First-principles data

compound, space group, case, functional, remark, result
cubic InAl3As4, P-43m, "Co_Al, an ordered alloy", DFT-r2SCAN, -, unpaired-spin count for q = +1 1; unpaired-spin count for q = -1 3; unpaired-spin count for q = -2 2; μ_Co in the PAW sphere at defect charge state q = +1 1.49 μ_B; μ_Co in the PAW sphere at defect charge state q = -1 2.29 μ_B; μ_Co in the PAW sphere at defect charge state q = -2 1.78 μ_B
monoclinic Al7BN8, Cm, "Ir_Al, an ordered alloy, on the 4b site with 4 N neighbours at a mean 1.90 Å", DFT-r2SCAN, the spin is unsure, unpaired-spin count for q = -4 0.0; μ_Ir in the PAW sphere at defect charge state q = +3 0.40 μ_B; μ_Ir in the PAW sphere at defect charge state q = +1 0.56 μ_B; μ_Ir in the PAW sphere at defect charge state q = -1 0.42 μ_B; μ_Ir in the PAW sphere at defect charge state q = -3 0.58 μ_B
orthorhombic lead zirconate, -, "Hf_Pb, on the 4g site with 4 O neighbours at a mean 2.50 Å", DFT-r2SCAN, the spin is unsure, unpaired-spin count for q = +2 0.0; unpaired-spin count for q = 0 0.0; unpaired-spin count for q = -1 1; μ_Hf in the PAW sphere at defect charge state q = -1 0.02 μ_B
cubic GaAl3P4, P-43m, "Ta_i, an ordered alloy", DFT-r2SCAN, the spin is unsure; a lower state may be missing, unpaired-spin count for q = +3 2; unpaired-spin count for q = +2 3; unpaired-spin count for q = +1 2; unpaired-spin count for q = 0 1; unpaired-spin count for q = -1 0.0; μ_Ta in the PAW sphere at defect charge state q = +3 1.04 μ_B
rhombohedral Sb2Te3, R-3m, interstitial Fe, r²SCAN+rVV10, a lower state may be missing, unpaired-spin count for q = +2 4; unpaired-spin count for q = +1 3; unpaired-spin count for q = 0 2; μ_Fe in the PAW sphere at defect charge state q = +2 3.21 μ_B; μ_Fe in the PAW sphere at defect charge state q = +1 2.96 μ_B; μ_Fe in the PAW sphere at defect charge state q = 0 2.50 μ_B
magnesium aluminate spinel, -, W_i, DFT-r2SCAN, the spin is unsure; a lower state may be missing; the guest may have taken a host atom's site, unpaired-spin count for q = +6 0.0; unpaired-spin count for q = +5 1; μ_W in the PAW sphere at defect charge state q = +5 0.85 μ_B
B-Ta2O5, C2/c, Sn on Ta's site, DFT-r2SCAN, -, unpaired-spin count for q = +1 0.0
cubic Dy2O3 (dysprosium oxide), Ia-3, Se_O, DFT-r2SCAN, -, unpaired-spin count for q = +6 0.0; unpaired-spin count for q = +4 0.0; unpaired-spin count for q = +2 0.0; unpaired-spin count for q = +1 1; unpaired-spin count for q = 0 0.0; unpaired-spin count for q = -1 1
indium antimonide-I, -, Ir_In, r²SCAN+rVV10, the spin is unsure, unpaired-spin count for q = +1 1; unpaired-spin count for q = 0 0.0; μ_Ir in the PAW sphere at defect charge state q = +1 0.33 μ_B
HfO2, Pca21, interstitial Mn, DFT-r2SCAN, a lower state may be missing, unpaired-spin count for q = +4 3; unpaired-spin count for q = +3 2; unpaired-spin count for q = +2 1; unpaired-spin count for q = -1 0.0; unpaired-spin count for q = -2 1; unpaired-spin count for q = -3 0.0
As2Se3, C2/m, interstitial Mn, r²SCAN+rVV10, a lower state may be missing, unpaired-spin count for q = +2 5; unpaired-spin count for q = -1 4; μ_Mn in the PAW sphere at defect charge state q = +2 4.31 μ_B; μ_Mn in the PAW sphere at defect charge state q = -1 3.88 μ_B
zinc telluride, -, Zn-site K, r²SCAN+rVV10, -, unpaired-spin count for q = +1 0.0; unpaired-spin count for q = 0 1; unpaired-spin count for q = -1 0.0
rutile GeO2, P42/mnm, "vanadium (V, which isn't a vacancy) on Ge's site", DFT-r2SCAN, -, unpaired-spin count for q = +1 0.0; unpaired-spin count for q = 0 1; unpaired-spin count for q = -1 2; μ_V in the PAW sphere at defect charge state q = 0 1.00 μ_B; μ_V in the PAW sphere at defect charge state q = -1 1.80 μ_B
cubic MgZn7Se8, F-43m, "Pd_i, an ordered alloy", DFT-r2SCAN, the spin is unsure; a lower state may be missing, unpaired-spin count for q = +2 2; unpaired-spin count for q = +1 1; unpaired-spin count for q = 0 0.0; μ_Pd in the PAW sphere at defect charge state q = +2 0.82 μ_B; μ_Pd in the PAW sphere at defect charge state q = +1 0.53 μ_B
zinc-blende gallium phosphide, F-43m, Sr_Ga, DFT-r2SCAN, -, unpaired-spin count for q = +1 0.0; unpaired-spin count for q = 0 1; unpaired-spin count for q = -1 0.0; μ_Sr in the PAW sphere at defect charge state q = 0 0.05 μ_B
hexagonal cadmium sulfide, -, Ir_Cd, r²SCAN+rVV10, the spin is unsure, unpaired-spin count for q = +3 0.0; unpaired-spin count for q = +2 1; unpaired-spin count for q = +1 2; unpaired-spin count for q = 0 3; μ_Ir in the PAW sphere at defect charge state q = +2 0.50 μ_B; μ_Ir in the PAW sphere at defect charge state q = +1 1.11 μ_B
cubic Al8SbAs7, F-43m, "Co_Al, an ordered alloy, on the 16e site with 3 As + 1 Sb neighbours at a mean 2.49 Å", DFT-r2SCAN, -, unpaired-spin count for q = 0 2; unpaired-spin count for q = -1 3; μ_Co in the PAW sphere at defect charge state q = 0 1.91 μ_B; μ_Co in the PAW sphere at defect charge state q = -1 2.22 μ_B
anatase titanium dioxide, -, Y_Ti, DFT-r2SCAN, the spin is unsure, unpaired-spin count for q = +2 1; unpaired-spin count for q = +1 0.0; unpaired-spin count for q = -1 0.0; μ_Y in the PAW sphere at defect charge state q = +2 0.00 μ_B
monoclinic WO3 (tungsten trioxide), P2_1/c, N_i, DFT-r2SCAN, the spin is unsure; a lower state may be missing, unpaired-spin count for q = +5 0.0
zinc-blende GeSi, -, Ca_Ge, DFT-r2SCAN, -, unpaired-spin count for q = +1 1; μ_Ca in the PAW sphere at defect charge state q = +1 0.06 μ_B
cubic MgZn3Se4, P-43m, "vanadium-on-Mg substitution, an ordered alloy", DFT-r2SCAN, -, unpaired-spin count for q = +1 2; unpaired-spin count for q = 0 3; μ_V in the PAW sphere at defect charge state q = +1 1.94 μ_B; μ_V in the PAW sphere at defect charge state q = 0 2.54 μ_B
cubic lanthanum oxide, -, Ar_i, DFT-r2SCAN, the spin is unsure; a lower state may be missing; the guest may have taken a host atom's site, unpaired-spin count for q = +2 2; μ_Ar in the PAW sphere at defect charge state q = +2 0.01 μ_B
ferroelectric lithium niobate, -, Ar_i, DFT-r2SCAN, the spin is unsure; a lower state may be missing; the guest may have taken a host atom's site, unpaired-spin count for q = +4 0.0; unpaired-spin count for q = +3 1; unpaired-spin count for q = +2 0.0; unpaired-spin count for q = 0 0.0; μ_Ar in the PAW sphere at defect charge state q = +3 0.00 μ_B
zinc-blende ZnS, -, Ta_i, DFT-r2SCAN, the spin is unsure; a lower state may be missing, unpaired-spin count for q = +5 0.0; unpaired-spin count for q = +4 1; unpaired-spin count for q = +3 2; unpaired-spin count for q = +2 3; unpaired-spin count for q = +1 2; unpaired-spin count for q = -1 0.0